Computed values

1. glassy TiSi2O6, one He atom, at one cell's bottleneck, in a ring of 3 Ti, 4 Si and 7 O atoms, centred 2.07 Å from the nearest atom of the undisturbed glass, closest contact He to O 2.25 Å, at the transition state: r2SCAN+rVV10 (remark: a learned potential made the glass) highest harmonic vibrational wavenumber of the guest in the rigid glass 460 cm-1, harmonic vibrational frequency of the guest's 2nd highest mode with the glass atoms frozen 230 cm-1